Calculated properties

We ran DFT-PBEsol on rutile TiO2 with 1 Al for Ti and 1 interstitial H in 8 formula units (lowest arrangement found, (110) film at +2% biaxial strain, space group P1, the ideal rutile cell's axes a ≤ b, single domain at 0 K and fixed strain) (remark: the same calculation in r2SCAN+rVV10 missed its lab check; the cell is polar, so this may be a frozen ferroelectric's response; undoped rutile TiO2 comes out much too soft) and found that its lowest principal static permittivity is 70.6, its middle principal static permittivity is 104 and its highest principal static permittivity is 232.